Relaxed structures from a DFT study of the gas-phase protolysis ScBr3 + CH3C(O)OH → Sc(CH3C(O)O)Br2 + HBr

They can include metastable forms and fragments. Learned potentials proposed many of the starting structures.

A free molecule (2 Br, 2 C, 3 H, 2 O and 1 Sc atoms, singlet), relaxed in ωB97X-D3(BJ):
10
pbc="F F F"
Sc -1.616 -0.958 -0.756
Br -3.699 -0.869 0.496
Br -1.473 -2.177 -2.856
C 1.51 0.89 0.691
H 1.815 1.716 0.037
H 1.203 1.306 1.664
H 2.333 0.184 0.863
C 0.33 0.177 0.115
O -0.487 0.773 -0.669
O 0.085 -1.043 0.416

The reactants' complex (3 Br, 2 C, 4 H, 2 O and 1 Sc atoms, singlet), relaxed in ωB97X-D3(BJ):
12
pbc="F F F"
Sc 0.615 -0.901 -2.059
Br -1.247 -1.022 -3.615
Br 1.95 -2.907 -1.746
Br 1.95 1.2 -2.237
C -0.967 0.211 1.959
H -1.129 1.164 2.477
H -1.917 -0.289 1.731
H -0.379 -0.457 2.61
C -0.191 0.407 0.699
O -0.194 -0.452 -0.201
O 0.499 1.506 0.62
H 1.008 1.54 -0.238
